BaCaBi$_{2}$S$_{4}$F$_{2}$, free-standing 2D crystal / r²SCAN (remark: doubtful: the cell and its end members may not have kept one structure) / mixing enthalpy ΔH$_{mix}$ with respect to CaBiS$_{2}$F and BaBiS$_{2}$F in the same 2D structure 13.59 meV per atom